Calculations on a (11-20)-cut slab of YCuP (about 8 Å thick (on the ordered crystal's own axes), with Co for the outermost Cu) with DFT (PBEsol) yield a net spin moment of 0.0 Bohr magnetons per atom.

Calculations on the (100) surface of CeCuOTe (space group P4/nmm) (4.0 Å film) with hybrid DFT (HSE06) yield a net spin moment of 0.2 Bohr magnetons per atom.

With r2SCAN+SOC, we obtain for the (110) surface of CrFe2Al (space group P4/mmm) (3.9 Å film) (remark: doubtful) a computed band-gap energy of 0.0 eV.

Calculations on the point defect V_Ru⁰ (next to 6 Ru and 8 Ti) in Ti₅Ru₈Al₃ (space group P2/m, monoclinic) (32-atom cell) with DFT (r2SCAN) yield an average outward relaxation of the first-neighbor shell around the defect of -0.009 Å and a maximum host-atom displacement of 0.028 Å.

With PBEsol+D3, we obtain for the point defect V_Se⁰ in a sheet of InSbSeTe₂ (35-atom cell) (remark: doubtful) an electron affinity χ of 4.5 eV.

Calculations on the (100) face of BaRh₂GeP (space group I4mm, tetragonal) (4.0 Å film) with DFT (PBEsol) yield a work function Φ of 4.2 eV.

Calculations on the (010) face of Be₂Zn₃SSe₄ (space group Cm, monoclinic) (3.8 Å film) with DFT (r2SCAN) yield a surface formation energy of 0.3 J/m².

With r2SCAN+SOC, we obtain for WMo (space group Fd-3m, cubic) (remark: doubtful) a density of states N(E) averaged over approximately EF ± 0.2 eV of 0.432 states/eV per atom and a ⟨vF⟩ of 5.395 10⁵ m/s.

Calculations on the point defect Hf_Ti⁰ (site 1 of 4) in HfZrTi₄N₆ (space group P3m1, trigonal) (48-atom cell, from the pure elements) with SOGGA (remark: doubtful: it includes the strain energy of another functional's geometry) yield an E_form of -0.3 eV.

Calculations on the point defect Cu_Zn in Ca₃Ni₂Zn₂Sb₄ (space group P-3m1, trigonal) (1 in 6) with DFT (PBEsol) yield a substitutional energy of 0.2 eV.

With DFT (PBEsol), we obtain for LaY₃Ni₁₄ (space group R3m, rhombohedral) a net spin moment of 0.1 Bohr magnetons per atom.

Calculations on Zr3US4Se4 (space group Pm) with DFT (PBEsol) yield a density ρ of 6.946 g/cc, an average nearest-neighbor distance of 2.709 Å, a lattice parameter a of 7.106 Å, a lattice parameter b of 3.858 Å, a lattice constant c of 8.335 Å and a ∠(a, c) of the conventional cell of 90.32 degrees.

With SG4, we obtain for the point defect Pd_Au in AuCu (space group Pmma, orthorhombic) (1 in 16) (remark: doubtful: it includes the strain energy of another functional's geometry) a substitutional energy of -0.3 eV.

Calculations on the (001) surface of Pd2Au4In3 (space group C2/c) (5.1 Å film) with DFT (r2SCAN) yield a work function Φ of 4.6 eV.

With PET-OMAD-S (machine-learned potential), we obtain for Hf₂ZrTiN₄ (space group P3m1, trigonal) a single-crystal elastic constant C44 of 126.0 GPa, a Poisson's ratio (Hill) of 0.255, a speed of sound (longitudinal, polycrystalline) of 6.496 km s⁻¹, a shear sound speed (polycrystalline) of 3.725 km s⁻¹ and a Debye temperature ΘD from the average sound velocity of 554.9 K.

With DFT (r2SCAN), we obtain for Zr2AgAl2 (space group P4/mbm) a lattice parameter a of 6.658 Å, a lattice constant c of 4.308 Å, a density ρ of 5.988 g/cc, an average nearest-neighbor distance of 2.692 Å and a shortest nearest-neighbor distance of 2.583 Å.